Formula  System  Method  Remark  Soft-mode frequency along a [cm-1]  Soft-mode frequency along b [cm-1]  Soft-mode frequency along c [cm-1]  Soft-mode share of the ionic permittivity along a  Soft-mode share of the ionic permittivity along b  Soft-mode share of the ionic permittivity along c
anatase TiO2 with 2 Y for Ti and 1 Mo for Ti in 16 formula units  lowest arrangement found, stress-free, space group P1, the ideal anatase cell's axes a ≤ b  r²SCAN+rVV10  this method missed its lab check; the cell is polar, so this may be a frozen ferroelectric's response  251  250  309  0.20  0.41  0.12
perovskite SrZrO3:La,Na (1 La_Sr + 1 Na_Sr per 8 f.u.)  lowest arrangement found, stress-free, space group Pm, pseudocubic axes a ≤ b ≤ c  DFT (LDA)  the same calculation in r2SCAN+rVV10 missed its lab check; the cell is polar, so this may be a frozen ferroelectric's response  220  217  79  0.36  0.10  0.12
Ruddlesden-Popper Sr4Ti3O10 with 2 Sr replaced by K and 2 Ti replaced by Ta per 2 formula units  lowest arrangement found, stress-free, space group C2, the ideal Ruddlesden-Popper cell's axes a ≤ b  r²SCAN+rVV10  this method missed its lab check; the Ruddlesden-Popper cell can't hold tilts that may lower it; the cell is polar, so this may be a frozen ferroelectric's response  105  111  130  0.25  0.44  0.21
8-formula-unit CaTiO3 perovskite supercell with 1 Na substituted for Ca and 1 Ta for Ti  one quasi-random cell, stress-free, space group P1, pseudocubic axes a ≤ b ≤ c  r²SCAN+rVV10  this method missed its lab check; the perovskite cell's tilts and polarity may come from its cation order; the cell is polar, so this may be a frozen ferroelectric's response; its force constants are noisier than usual  94  49  206  0.29  0.70  0.19
perovskite-phase CaTiO3 with Cd occupying 1 of the Ca sites in 8 formula units  stress-free, space group Pm, pseudocubic axes a ≤ b ≤ c  DFT (LDA)  the same calculation in r2SCAN+rVV10 missed its lab check; the perovskite cell's tilts and polarity may come from its cation order; the cell is polar, so this may be a frozen ferroelectric's response  99  106  112  0.12  0.34  0.23
8-formula-unit BaTiO3 perovskite supercell with 2 Ca substituted for Ba and 2 Hf for Ti  one quasi-random cell, stress-free, space group Cm, pseudocubic axes a ≤ b ≤ c  DFT (LDA)  the same calculation in r2SCAN+rVV10 missed its lab check; the cell is polar, so this may be a frozen ferroelectric's response  69  69  166  0.14  0.14  0.10